| Compound | Symmetry | Case | Method | Remark | Result | experiment |
|---|---|---|---|---|---|---|
| AgZnGa | I4mm | - | GGA-PBEsol | without LO-TO splitting | highest phonon wavenumber at q = 0 (without LO–TO splitting) 184 cm⁻¹ | - |
| MnFeNi2 | Pmmm | (110) surface, 8.1 Å film | GGA-PBEsol | not the ground state | density of states within about 0.2 eV of the Fermi energy 1.204 states/eV per atom; spin polarization around the Fermi energy -14.87 %; maximum local spin moment 3.461 μ_B | - |
| CaTlTeI | R3m | atomically thin sheet, 1 layer thick | r²SCAN+rVV10 | doubtful | ionization potential 6.3 eV | - |
| TaCoNi2 | I-4m2 | (100) surface, 9.1 Å film | r²SCAN | - | surface energy 3.1 J/m² | - |
| Ta3Ir2PdGaIn2 | Amm2 | - | GGA-PBEsol | - | V/N 16 Å³ per atom | - |
| kotulskite (PdTe) | P63/mmc | - | TM | - | density of states within about 0.2 eV of the Fermi energy 0.531 states/eV per atom; ⟨vF⟩ 5.637 10⁵ m/s | - |
| Ba2Sr2N2FBr | P2/m | - | HSE06 | - | mean separation ⟨d⟩ between barium and its 3 closest neighbors 2.724 Å; mean separation ⟨d⟩ between strontium and its 3 closest neighbors 2.651 Å | - |
| Cs2PoI6 (111) | Fm-3m | 20.3 Å slab | HSEsol | - | electron affinity (EA) 4.0 eV | - |
| CaV2O6 | C2/m | Ta substitutional on vanadium, 1 of 6 replaced | r²SCAN | doubtful | a-axis lattice constant 10.09 Å; ΔV_atom/V_atom 1.285 % | - |
| YbH2O2Cl | P21/m | Hf substituting for Yb, 25% Hf | GGA-PBEsol | - | density of states within about 0.4 eV of the Fermi energy 2.255 states/eV per atom | - |
| Ta4CrMn | P4/mmm | - | PET-OMat-S (machine-learned potential) | - | V/N 16 Å³ per atom | - |
| Sr3CaAl8 | Cm | neutral vacancy on the Al sublattice (site 2 of 4), 36 atoms per supercell, pure elements as reference | r²SCAN | - | defect formation energy 1.2 eV | - |
| Au3Ag2Sn3 | P63/mcm | - | HISS | - | density of states within about 0.4 eV of the Fermi energy 0.272 states/eV per atom | - |
| SrNi2P2 | I4/mmm | (100) surface, 7.8 Å film | HSE06 | - | calculated band gap 0.0 eV | bulk SrNi2P2 (phase not stated): band gap = 0 eV (a metal, no gap) |
| NiAs-type AlP | P6_3/mmc | Co substitutional on Al, 1 of 18 replaced | PBEsol+DMFT | - | largest lasting magnetic moment of any d shell in the paramagnetic regime 0.094 μ_B; instantaneous d-shell moment (maximum over sites) 1.341 μ_B | - |
| Nb2S | C2/m | N substitutional on S (site 1 of 2), 1 of 12 replaced | r²SCAN+SOC | doubtful: it includes the strain energy of another functional's geometry | substitution energy 1.5 eV | - |
| TaWMo2N4 | C2 | neutral vacancy on the N sublattice (next to 3 Mo, 1 Ta and 2 W), supercell of 24 atoms | optB88-vdW | - | density of states within about 0.4 eV of the Fermi energy 0.406 states/eV per atom | - |
| HfSn2Se6 | - | Sc substitutional on Hf in a sheet, 1 of 4 replaced | GGA-PBEsol | - | E_vac − EF 6.1 eV | - |
| Cu3Nb2O8 (001) | P-1 | 17.3 Å slab | r²SCAN | not the ground state | ⟨dNN⟩ 1.889 Å; film thickness (nucleus to nucleus) 17.40 Å; shortest interatomic distance d_min 1.814 Å | - |
| BaZnAlSi2 (100) | I-4m2 | 4.4 Å slab | GGA-PBEsol | - | E_vac − EF 3.4 eV | - |
| Fe2RhNi9 | P4/mmm | neutral vacancy on the Rh sublattice, 48 atoms per supercell, pure elements as reference | GGA-PBEsol | - | defect formation energy 1.2 eV | - |
| CaBi2O6 (11-20) | P-31m | 11.1 Å slab | HISS | - | electron affinity (EA) 5.9 eV | - |
| SbBrCl3 | P1 | neutral Br vacancy (site 1 of 2), 30-atom cell, from the pure elements | HSE06+D3(BJ) | doubtful: it includes the strain energy of another functional's geometry | defect formation energy 1.2 eV | - |
| LiCaGaN2 (010) | P2_1/c | 3.4 Å slab | r²SCAN | - | ionization potential 4.1 eV | - |
| Sc4SiSe3 (100) | I4/mmm | 10.8 Å slab | r²SCAN | - | ⟨dNN⟩ 2.644 Å; film thickness (nucleus to nucleus) 8.492 Å; shortest interatomic distance d_min 2.545 Å | - |
| CaMg5Sc4 | P4/mmm | Lu substitutional on Sc (next to 8 Mg and 6 Sc), 1 of 16 replaced | r²SCAN+SOC | - | density of states within about 0.4 eV of the Fermi energy 0.946 states/eV per atom | - |
| Y2S3 | Pnma | - | r²SCAN | - | a-axis lattice constant 10.64 Å; unit-cell edge length b 3.872 Å; c 10.51 Å | - |
| Al2B5N7 | C2 | - | LDA | - | E_form -1.4 eV per atom | - |
| NiAu5 (100) | C2/m | 13.1 Å slab | GGA-PBEsol | - | surface energy 1.2 J/m² | - |
| Cu4TeSe5 | Pmmn | neutral vacancy on the Se sublattice (next to 4 Cu), 40 atoms per supercell, pure elements as reference | PET-OMAD-S (machine-learned potential) | - | defect formation energy 0.9 eV | - |
| RuCuCo2Al4 | I4/mmm | neutral vacancy on the Ru sublattice, 32 atoms per supercell, pure elements as reference | LDA | doubtful: it includes the strain energy of another functional's geometry | defect formation energy 1.4 eV | - |
| Ir3PtNi4Si8 | Pm | neutral vacancy on the Ni sublattice (site 4 of 4), 32 atoms per supercell, pure elements as reference | PET-OMat-S (machine-learned potential) | - | defect formation energy 1.9 eV | - |